DFT results

1. InGaZnO$_4$ (amorphous, quench rate = 3 K/ps), O atom (neighbours Ga at 1.80 Å (which has 4 O), Ga at 1.85 Å (4 O), In at 2.16 Å (6 O); 3.65 Å from the defect) at an O vacancy holding one H (charge +1; as H on metal; the missing O was bonded to 1 In, 1 Ga and 2 Zn; nearest metals Zn at 1.8 Å, In at 2.2 Å, Zn at 2.3 Å, Zn at 3.0 Å and Ga at 3.1 Å): HSE06 ΔSCF on r2SCAN geometries (remark: not checked against measurements; a learned potential made the glass; without the cell's charged background, about 0.2 eV higher per unit of positive charge) core-level O 1s binding-energy shift (relative to its element's mean in the defect-free film) 0.03 eV